La2ZnTi3O10 in I-4m2, +1.6% biaxial strain in the (110) plane by PET-OMAD-S (machine-learned potential) -> average volume per atom 12.4 Å3/atom
tetragonal P2O2Te in I4/mmm, no. 139 by DFT (PBEsol) -> calculated band-gap energy 0.00 eV
hexagonal YMg4Ca in P-6m2, no. 187, +1.6% biaxial strain in the (0001) plane, other dimensions held by PET-OMat-S (machine-learned potential) -> energy difference ΔE with respect to the unstrained lattice 3.700 meV per atom, ⟨σ∥⟩ (tension positive) 1.331 GPa
HfTaC in R3m by MS2 -> DOS near EF (about ±0.2 eV) 0.593 states/eV per atom, ⟨vF⟩ 4.252 10⁵ m/s
orthorhombic YRbOTe in Pmm2, no. 25 by DFT (PBE) -> average volume per atom 34.5 Å3/atom
rhombohedral AlGa2InO6 in R3, no. 146, -1.5% biaxial strain in the (0001) plane by WC -> energy difference ΔE with respect to the unstrained lattice 6.577 meV per atom, ⟨σ∥⟩ (tension positive) -6.981 GPa
trigonal AlGaNP in P3m1, no. 156 by SevenNet-0 (machine-learned potential) -> C44 29.66 GPa
monoclinic Sn2NbHfSe8 in Cm, no. 8 by DFT-LDA -> average volume per atom 23.9 Å3/atom